Simulation summary

1. α-Al2O3, magnesium substituting for aluminum neighboring zirconium substituting for aluminum, lowest-energy configuration for each charge state: r2SCAN meta-GGA (remark: not checked against measurements) (0/-1) defect level above the top of the valence band 5.83 eV, pressure coefficient of ε(0/-1) − E_V 15 meV/GPa, rate of change with pressure of E_C − E_T for the (0/-1) level 35 meV/GPa